* C14 MgCo2 in P63/mmc: DFT (r2SCAN) maximum on-site magnetic moment 1.87 μB, μ_0M 0.94 T, absolute spin polarisation at the Fermi level 61 %, E(lowest non-FM order) − E(FM) 67 meV per magnetic atom
* Mg3CH3Br5 in P31m: r2SCAN+rVV10 bulk modulus B 24 GPa
* Mn8Sb16O33 in P1: r2SCAN+U cell volume per atom 15.8 Å^3/atom
* LaTa2O6 in C2/m: DFT (r2SCAN) cell volume per atom 14.2 Å^3/atom
* PmCrO3 in Pnma: hybrid DFT (HSE06) (remark: 4f levels left out) computed lowest direct bandgap 4.49 eV
* Na5VWSe8 in C2: r2SCAN+rVV10 crystal density 4.05 g/cm3, energy relative to competing phases 40 meV per atom, atomization energy per atom 3.63 eV atom⁻¹
* Ti2Ga5Ge in P-4m2: DFT (r2SCAN) G-modulus 85 GPa, Young's modulus E 203 GPa
* aluminium sulfide in R32: vdW-DF3-opt2 magnetic moment per atom 0.00 μB per atom
* ThGeO4 in P21/c, (110) surface: DFT (r2SCAN) surface formation energy 0.71 J m-2
* Rb2(SH)(SeH) in Pm: hybrid DFT (HSE06) magnetic moment per atom 0.00 μB per atom
* Co3Al4 in R-3m, (0001) slab: the study of adsorption in BEEF-vdW (on RPBE's structures) BEEF-vdW error estimate for E_ads(O) 0.31 eV, BEEF-vdW error estimate for E_ads(N) 0.27 eV, σ_BEEF-vdW(ΔE_ads(N) − ΔE_ads(O)) 0.23 eV
* RaHgTe2 in I4/mcm: r2SCAN+rVV10 crystal density 8.16 g/cm3, energy relative to competing phases 24 meV per atom, atomization energy per atom 2.93 eV atom⁻¹